Within PBEsol on HSE06 geometries, the Li-B pair (Li_Ga–B_Ga) in wurtzite GaN (charge -1, spin 1/2, about C1 symmetry, nucleus: Ga with 4 N at 1.92 to 2.02 Å, 2.02 Å from the atom with the most spin) (remark: the isotropic part lacks core polarization) is found to have an isotropic hyperfine parameter a(⁶⁹Ga) of -72.7 MHz and a b(⁶⁹Ga) (axial hf term, A∥ = a + 2b) of -2.22 MHz.